Calculated properties

crystal & symmetry & theory & remark & B/G ratio & longitudinal elastic wave velocity (vl) [km/s] & transverse sound velocity [km/s] & average sound velocity [km/s] & Debye temperature TD [K] & lower limit of lattice thermal conductivity [W m⁻¹ K⁻¹] \\
\hline
Ta2Mn2Ir2GaAl & P-4m2 & r2SCAN meta-GGA & - & 1.89 & 5.55 & 3.09 & 3.44 & 424 & 1.1 \\
Co8Pt3 & C2/m & r2SCAN meta-GGA & metallic, and in good metals electrons carry most of the heat & 2.55 & 5.05 & 2.56 & 2.87 & 371 & 1.1 \\
HfPd2Au2 & C2/m & r2SCAN meta-GGA & metallic, and in good metals electrons carry most of the heat & 3.03 & 4.03 & 1.93 & 2.17 & 253 & 0.67 \\
Cu3Sn & R-3m & r2SCAN meta-GGA & metallic, and in good metals electrons carry most of the heat & 3.14 & 4.34 & 2.05 & 2.31 & 282 & 0.79 \\
Sc7AsS5 & Cmcm & r2SCAN meta-GGA & metallic, and in good metals electrons carry most of the heat & 1.81 & 6.80 & 3.83 & 4.27 & 481 & 1.2 \\
C9H15N3O & P-1 & r2SCAN+rVV10 & - & 2.05 & 3.95 & 2.15 & 2.40 & 357 & 1.1 \\
Mg3HfZr3 & P63/m & r2SCAN meta-GGA & metallic, and in good metals electrons carry most of the heat & 1.80 & 4.78 & 2.70 & 3.00 & 317 & 0.71 \\
Pr12Re5C15 & P-62m & r2SCAN meta-GGA & metallic, and in good metals electrons carry most of the heat & 1.88 & 4.97 & 2.77 & 3.09 & 351 & 0.85 \\
CaZnO2 & Pna21 & r2SCAN meta-GGA & - & 4.35 & 5.31 & 2.23 & 2.52 & 310 & 0.93 \\
RbSi & P-43n & r2SCAN meta-GGA & - & 2.02 & 3.11 & 1.70 & 1.89 & 172 & 0.34 \\
Cu2CdSiTe2S2 & C2 & r2SCAN meta-GGA & - & 2.44 & 4.38 & 2.26 & 2.53 & 264 & 0.61 \\
AgPd2AuF8 & P-1 & r2SCAN+rVV10 & - & 3.26 & 3.48 & 1.63 & 1.83 & 227 & 0.65 \\
Ni4Pd & Immm & r2SCAN meta-GGA & metallic, and in good metals electrons carry most of the heat & 2.32 & 5.75 & 3.01 & 3.36 & 443 & 1.3 \\
CuMnGaSe3 & Cm & r2SCAN meta-GGA & - & 2.70 & 4.26 & 2.12 & 2.38 & 250 & 0.59 \\
C12H8Cl2MnN4 & P21/c & r2SCAN+rVV10 & - & 3.22 & 3.62 & 1.70 & 1.91 & 252 & 0.77 \\
HfV4B2 & Cmmm & r2SCAN meta-GGA & metallic, and in good metals electrons carry most of the heat & 2.02 & 6.49 & 3.55 & 3.95 & 515 & 1.4 \\